DFT results

[HSE] cubic zinc sulphide, tantalum in an interstitial position (Ta_i) (remark: a lower state may be missing; a charge may not be stable; a further charge may be stable; this method missed its lab check): highest stable defect charge state = 5 e
[GGA-PBEsol] hydroxyl-covered monoclinic HfO2(001) with 7.6 bridged OH groups per nm², band of the antisymmetric Hf-O stretch of O bonded to three Hf (the highest in wavenumber of 3 such; one mode per cell) at the reacting site before the step O-H* + (O)2HfCl2* → (O)3HfCl* + HCl (earlier: HfCl4 binds at O-H and loses Cl as HCl, then the grafted group loses Cl as HCl to another O-H; one surface proton had also moved), cell covering 1.1 square nanometres: d_avg of the bonds involved in the stretching mode = 1.994 Å